Computed values

Formula, Symmetry, Case, Method, DOS near E_F (about ±0.4 eV) [states/eV per atom]
TiNi3Zn2, P-3m1, "cobalt-on-nickel substitution (Co_Ni) (next to 1 Ti and 7 Zn), 16.7% Co", DFT (PBEsol), 0.718
Y2ScGa2, P4/mbm, -, HSE06 hybrid DFT, 0.662